Q: What does GGA-PBE give for monoclinic NbVO5 (space group Cm, no. 8)?
A: The effective mass of electrons is 1.20 m₀.

When Si3N4 (amorphous) is measured, the electron mass is 0.5 m_e (film, approximate value).
Task: estimate the LDA result for willemite-II Si3N4 (sheared by +2.25% between the [001] and [110] axes) (remark: doubtful).
Answer: effective mass of electrons 0.62 m₀

Task: estimate the MS2 result for hexagonal Be2GaN2Cl (space group P-6m2, no. 187) (fixed Be2LuN2Cl cell).
Answer: effective mass of electrons 0.26 m₀

Task: estimate the GGA-PBEsol result for CsAuBr2Cl (space group Cm) (-1% biaxial strain in the (100) plane) (remark: doubtful: the gap is so narrow that the bands may be inverted).
Answer: effective mass of electrons 0.08 m₀

Task: estimate the GGA-PBEsol result for monoclinic ScAl3O6 (space group Cm, no. 8) (remark: doubtful).
Answer: effective mass of electrons 1.15 m₀

Q: What does GGA-PBE give for tetragonal Ba3ZrTi2O9 (space group P4/mmm, no. 123) (sheared by +4.5% between the [100] and [001] axes)?
A: The effective mass of electrons is 0.62 m₀.

Q: What does GGA-PBE give for CaCdSn6S8 (space group P-42m)?
A: The effective mass of electrons is 0.54 m₀.

Q: What does vdW-DF-C09 give for trigonal PbSrSb4O12 (space group P-31m, no. 162)?
A: The effective mass of electrons is 0.38 m₀.

Q: What does GGA-PBEsol give for ZnCd2WN4 (space group Pc) (+1.5% biaxial strain in the (001) plane)?
A: The effective mass of electrons is 0.73 m₀.

Q: What does vdW-DF-cx give for monoclinic SnGeTi4O12 (space group C2, no. 5)?
A: The effective mass of electrons is 1.84 m₀.

Task: estimate the r2SCAN+rVV10 result for a 2D sheet of SnPt2S2Te3Se (uniaxial ε = -2.4% along the shortest lattice translation).
Answer: effective mass of electrons 0.81 m₀

Q: What does GGA-PBEsol give for a sheet of ZrSn3S8 (+2.4% biaxial strain in its plane)?
A: The effective mass of electrons is 0.39 m₀.

Task: estimate the non-SCC DFTB+LJ (tight binding) result for a 2D sheet of MoS2 (in-plane strain: -1.2%, biaxial).
Answer: effective mass of electrons 0.61 m₀

Q: What does LDA give for a 2D sheet of PbHgSe2 (in-plane strain: -1.5%, biaxial)?
A: The effective mass of electrons is 0.09 m₀.

Task: estimate the r²SCAN result for trigonal Pb4Nb2O9 (space group P-3m1, no. 164).
Answer: effective mass of electrons 0.54 m₀

Q: What does GGA-PBE give for trigonal InGa4AlP6 (space group P3m1, no. 156)?
A: The effective mass of electrons is 0.19 m₀.

Q: What does GGA-PBE give for SrCaHf2O6 (space group I-42m)?
A: The effective mass of electrons is 0.82 m₀.

Task: estimate the r²SCAN result for rhombohedral Ge3Si (space group R3m, no. 160) (ε_biax = -3% in the (10-10) plane).
Answer: effective mass of electrons 0.28 m₀

Task: estimate the GGA-PBEsol result for RbLiTa2O6 (space group Fm-3m) (at 5 GPa).
Answer: effective mass of electrons 0.38 m₀

Task: estimate the revPBE result for monoclinic CaMnTe2 (space group C2/m, no. 12).
Answer: effective mass of electrons 0.57 m₀

Task: estimate the optB88-vdW result for wurtzite MgTe (ε_biax = +0.75% in the (0001) plane).
Answer: effective mass of electrons 0.17 m₀

Task: estimate the GGA-PBE result for tetragonal MgTa2O6 (space group P42/mnm, no. 136) (ε_[001] = +0.8%, uniaxial) (remark: doubtful: the k-points may have missed a band edge, or a crossing of bands).
Answer: effective mass of electrons 1.34 m₀

Task: estimate the GGA-PBEsol result for trigonal MgCdZnS3 (space group P3m1, no. 156).
Answer: effective mass of electrons 0.18 m₀

Q: What does r²SCAN give for KLiSnN2 (space group P-4m2) (+0.5% biaxial strain in the (100) plane)?
A: The effective mass of electrons is 0.22 m₀.